First-principles data

According to DFT (PBEsol), TaNi2Ru (P4/mmm) has a ρ_calc of 13.03 g/cm³, a decomposition energy ΔEd (compound minus competing phases) of -3 meV/atom and a total DOS at the Fermi energy of 0.99 per eV per atom.
At the DFT (r2SCAN) level, AgInZrSe2S2 (Imma) shows a ρ_calc of 5.24 g/cm³, a decomposition energy ΔEd (compound minus competing phases) of 82 meV/atom and an energy of cohesion of 4.12 eV atom⁻¹.
According to DFT (r2SCAN), PtCuBe2 (Fm-3m) has a formation energy from the elements of -0.48 eV atom⁻¹.
According to DFT (r2SCAN), Mg3Te2I2 (P-3m1) has an atomic volume of 30.5 Å3/atom.
At the DFT (r2SCAN) level, Ti2NbCd2N2 (R3m) shows a calculated band gap of 0.00 eV.
According to DFT (r2SCAN), Mo4Al3B4 (Immm) has a net spin moment of 0.00 μB/atom.
At the DFT (r2SCAN) level, Y2Si3O3N4 (P-421m) shows a bulk modulus of 171 GPa.
According to DFT (r2SCAN), gadolinium molybdate (Pba2) (remark: the magnetic order is undecided) has a maximum magnetic moment on an individual atom of 6.86 μB, a net magnetization of 0.00 T and an energy advantage of parallel spin alignment over the best alternative arrangement of 0.0 meV per magnetic atom.
According to RPBE, La2GaAl3(111) surface (Fmmm) (remark: on (111), next to Al and La) has a RPBE energy barrier for N2 dissociation from the molecularly adsorbed state of 0.39 eV.
According to band alignment in G0W0 (on r2SCAN's bands), BaHf(BO3)2(10-14) surface (R-3) (remark: about 0.7 eV less on a face of like energy) has an ionisation energy of the most stable surface (G₀W₀) of 8.34 eV and an E_vac − E_CBM (G0W0, most stable face) of 0.60 eV.
At the DFT (r2SCAN) level, Hf2GaSnB2 (Imm2) shows a bulk modulus of 139 GPa.
At the DFT (r2SCAN) level, LiV2CS2 (P-3m1) shows a ρ_calc of 4.06 g/cm³, a decomposition energy ΔEd (compound minus competing phases) of 122 meV/atom, an energy of cohesion of 5.09 eV atom⁻¹ and a total DOS at the Fermi energy of 0.25 per eV per atom.
At the r2SCAN+rVV10 level, WSb2O8 (Cmcm) shows a decomposition energy ΔEd (compound minus competing phases) of 124 meV/atom.
According to DFT (r2SCAN), MgRhP(112) surface (Pnma) has a WF of 4.19 eV.
At the r2SCAN+rVV10 level, Ga4SbAs3 (I-42m) shows a formation energy from the elements of -0.36 eV atom⁻¹.
At the r2SCAN+rVV10 level, Ba23YBiTh7S56 (Cm) shows a ρ_calc of 4.63 g/cm³, a decomposition energy ΔEd (compound minus competing phases) of 18 meV/atom and an energy of cohesion of 5.08 eV atom⁻¹.
At the DFT (r2SCAN) level, Al2TeS4 (I4/m) shows a formation energy from the elements of -0.87 eV atom⁻¹.
According to hybrid DFT (HSE06), CaSb2O4 (P42/mbc) has a formation energy from the elements of -1.82 eV atom⁻¹.
According to DFT (r2SCAN), YAg3 (I4/mmm) has a formation energy from the elements of -0.21 eV atom⁻¹.
According to DFT (r2SCAN), Ag4PbMg7Ga4Se16 (P-4) has a calculated band gap of 1.01 eV.
According to r2SCAN+D4, BiGeSe2I (P63mc) has a shear elastic modulus of 15 GPa and a Young's modulus of 38 GPa.
At the DFT (r2SCAN) level, W3Co2C (P4_132) shows a net spin moment of 0.54 μB/atom.
At the DFT (r2SCAN) level, Hf26Nb2Mo4C19N13 (P4/mmm) shows a net spin moment of 0.00 μB/atom.
According to DFT (r2SCAN), Zn8Sc6Ti6N9(0001) surface (P-3) has a WF of 4.49 eV.